DFT results

Vanadium (V, which isn't a vacancy) on In's site in InAl7N8 in Cm (an ordered alloy) was studied in r2SCAN with HSE06 band edges (remark: this method missed its lab check), where its max. stable charge state q equals 2 e and its lower end of the stable charge-state range equals 0.00 e.